DFT (r2SCAN) predicts that TiWN2 (titanium tungsten nitride) [P4/mmm] has an average Ti Bader charge of 1.77 e, an average W Bader charge of 1.81 e and an average N Bader charge of -1.79 e.
DFT (r2SCAN) predicts that Ca3Pt2Ag intermetallic [P4/mmm] has an average Ca Bader charge of 1.36 e, an average Pt Bader charge of -1.53 e and an average Ag Bader charge of -1.02 e.
DFT (r2SCAN) predicts that Sc5NiGa4 intermetallic [P4/mmm] has an average Sc Bader charge of 1.41 e, an average Ni Bader charge of -1.59 e and an average Ga Bader charge of -1.36 e.
r²SCAN+rVV10 gives AgBr2Cl [Cm] an average Ag Bader charge of 0.61 e, an average Br Bader charge of -0.07 e and an average Cl Bader charge of -0.47 e.